DFT results

LiCuS in P4/nmm by r2SCAN+rVV10 => magnetic moment 0.00 Bohr magnetons per atom